Computed values

GGA-PBEsol gives monoclinic PtCoGeSi [Pm] (on the lattice of PtPdGeSi) a calculated band-gap energy of 0.00 eV.
DD-r2SCANH predicts that dolomite CaMgC2O6 (+1.6% uniaxial strain along [11-20], other dimensions held) has a calculated band-gap energy of 9.74 eV.
GGA-PBEsol gives cubic Nb7Ru [Im-3m] (+4.5% uniaxial strain along [001]) a D(E) averaged from about 0.2 eV below to about 0.2 eV above E_F of 0.993 states/eV per atom, an E(ε) − E(0) of 22.65 meV/atom and a uniaxial stress (tension positive) of 9.626 GPa.
GGA-PBEsol predicts that monoclinic Mg3WN4 [C2/m] has a V/N of 12.0 Å³/atom.